Calculations on Hf on Si's site next to Mg on Si's site in β-Si3N4 (space group P63/m) (net spin 1 μB at charge +1 and 0 μB at charge 0, in a metastable form at charge 0) with r2SCAN (remark: one charge would lose its carrier to a band; depends on the cell's size; such barriers missed their lab check, and real ones can be far lower) yield a classical hole trapping barrier from configuration-coordinate potential energy curves, defect charge 0 before capture of 0.12 eV and a hole capture barrier from Marcus theory (initial charge state 0) of 0.12 eV. Calculations on the N_O defect in bixbyite In₂O₃ (total spin moment of 1 μB in the +2 charge state and 0 μB in the +1 charge state) with HSE06 (remark: one charge is never the lowest (negative U); such barriers missed their lab check, and real ones can be far lower) yield an electron capture barrier Eb (classical, CCD, initial charge state q = +2) of 0.01 eV and a Marcus activation energy for electron capture by the defect in charge state +2 of 0.01 eV. Calculations on interstitial H in zinc-blende ZnS (space group F-43m) (net spin 1 μB at charge 0 and 0 μB at charge -1) with HSE06 (remark: one charge is never the lowest (negative U); from an extrapolated curve; such barriers missed their lab check, and real ones can be far lower) yield a classical hole trapping barrier from configuration-coordinate potential energy curves, defect charge -1 before capture of 0.45 eV. With r2SCAN, we obtain for the Ti_Ga defect in GaP (total spin moment of 1 μB in the 0 charge state and 2 μB in the -1 charge state) (remark: such barriers missed their lab check, and real ones can be far lower) an electron capture barrier Eb (classical, CCD, initial charge state q = 0) of 0.78 eV and a Marcus activation energy for electron capture by the defect in charge state 0 of 0.75 eV. Calculations on C on Si's site next to interstitial Cl in diamond cubic Si (space group Fd-3m) (net spin 0 μB at charge +1 and 1 μB at charge 0) with DD-r2SCAN (remark: from an extrapolated curve; such barriers missed their lab check, and real ones can be far lower) yield an electron capture barrier Eb (classical, CCD, initial charge state q = +1) of 0.04 eV, a Marcus activation energy for electron capture by the defect in charge state +1 of 0.01 eV and a hole capture barrier from Marcus theory (initial charge state 0) of 0.58 eV. With HISS, we obtain for a V_O-Cu_Zn pair in ZnO (total spin moment of 0 μB in the +1 charge state and 1 μB in the 0 charge state) (remark: a lower electronic state was found; one charge is never the lowest (negative U); one vibration describes it poorly; the carrier changes its orbital on the way; from an extrapolated curve; such barriers missed their lab check, and real ones can be far lower) an electron capture barrier Eb (classical, CCD, initial charge state q = +1) of 0.60 eV, a Marcus activation energy for electron capture by the defect in charge state +1 of 0.54 eV and a hole capture barrier from Marcus theory (initial charge state 0) of 0.00 eV. Calculations on Sn on Ga's site next to a vacancy of In in InGaZnO4 (space group P2/m) (with its cations ordered, on the In site with 6 O neighbours at a mean 2.19 Å, net spin 1 μB at charge -1 and 0 μB at charge -2) with DD-r2SCAN (remark: the same atoms are lower as another defect; such barriers missed their lab check, and real ones can be far lower) yield an electron capture barrier Eb (classical, CCD, initial charge state q = -1) of 0.15 eV, a Marcus activation energy for electron capture by the defect in charge state -1 of 0.18 eV and a hole capture barrier from Marcus theory (initial charge state -2) of 0.09 eV. Calculations on a V_O-Si_Hf pair in ZrHfO₄ (space group Pc) (O site, 2 Hf + 2 Zr neighbours at a mean 2.19 Å, net moment 1 μB at charge +1 and 0 μB at charge 0, metastable form at charge 0) with HISS (remark: one charge is never the lowest (negative U); such barriers missed their lab check, and real ones can be far lower) yield an electron capture barrier Eb (classical, CCD, initial charge state q = +1) of 0.15 eV and a Marcus activation energy for electron capture by the defect in charge state +1 of 0.12 eV. With DD-r2SCAN, we obtain for the In_Sn defect in tetragonal rutile SnO₂ (total spin moment of 2 μB in the +1 charge state and 1 μB in the 0 charge state) (remark: from an extrapolated curve; such barriers missed their lab check, and real ones can be far lower) an electron capture barrier Eb (classical, CCD, initial charge state q = +1) of 0.50 eV, a Marcus activation energy for electron capture by the defect in charge state +1 of 0.57 eV, a classical hole trapping barrier from configuration-coordinate potential energy curves, defect charge 0 before capture of 0.02 eV and a hole capture barrier from Marcus theory (initial charge state 0) of 0.03 eV. With DD-r2SCAN, we obtain for a Zn_Ga-Mg_Ga pair in GaN (total spin moment of 1 μB in the -1 charge state and 0 μB in the -2 charge state) (remark: the pair isn't bound at some charges; from an extrapolated curve; such barriers missed their lab check, and real ones can be far lower) a classical hole trapping barrier from configuration-coordinate potential energy curves, defect charge -2 before capture of 0.63 eV. Calculations on the Au_Al defect in AlN (total spin moment of 3 μB in the +1 charge state and 2 μB in the 0 charge state) with HSE06 (remark: such barriers missed their lab check, and real ones can be far lower) yield a classical hole trapping barrier from configuration-coordinate potential energy curves, defect charge 0 before capture of 0.20 eV and a hole capture barrier from Marcus theory (initial charge state 0) of 0.20 eV. With DD-r2SCAN, we obtain for the W_Si defect in zincblende SiC (total spin moment of 0 μB in the +2 charge state and 1 μB in the +1 charge state) (remark: from an extrapolated curve; such barriers missed their lab check, and real ones can be far lower) an electron capture barrier Eb (classical, CCD, initial charge state q = +2) of 0.92 eV. Calculations on a V_O-Al_Hf pair in monoclinic HfO₂ (3-fold Hf-coordinated O site, mean distance 2.08 Å, total magnetic moment 1 μB for q = +2 and 0 μB for q = +1, metastable configuration for q = +1) with DD-r2SCAN (remark: the host also self-traps holes; from an extrapolated curve; such barriers missed their lab check, and real ones can be far lower) yield a classical hole trapping barrier from configuration-coordinate potential energy curves, defect charge +1 before capture of 0.04 eV and a hole capture barrier from Marcus theory (initial charge state +1) of 0.04 eV. Calculations on the Cd_Zr defect in monoclinic ZrO₂ (space group P2₁/c) (total spin moment of 1 μB in the +1 charge state and 0 μB in the 0 charge state) with HSE06 (remark: the same atoms are lower as another defect; such barriers missed their lab check, and real ones can be far lower) yield an electron capture barrier Eb (classical, CCD, initial charge state q = +1) of 2.40 eV. Calculations on the N_O defect in hexagonal La₂O₃ (spin magnetic moments of 0 and 1 μB in charge states +7 and +6, respectively, metastable in charge state +7) with HSE06 (remark: it has rearranged away from the named sites; a lower electronic state was found; one charge is never the lowest (negative U); an unsure charge correction; one charge would lose its carrier to a band; the carrier changes its orbital on the way; the host also self-traps holes; such barriers missed their lab check, and real ones can be far lower) yield a classical hole trapping barrier from configuration-coordinate potential energy curves, defect charge +6 before capture of 0.45 eV and a hole capture barrier from Marcus theory (initial charge state +6) of 0.40 eV. With DD-r2SCAN, we obtain for C on O's site in MgO (space group Fm-3m) (net spin 1 μB at charge +3 and 2 μB at charge +2, in a metastable form at charge +2) (remark: it has rearranged away from the named sites; one charge is never the lowest (negative U); from an extrapolated curve; such barriers missed their lab check, and real ones can be far lower) an electron capture barrier Eb (classical, CCD, initial charge state q = +3) of 0.70 eV.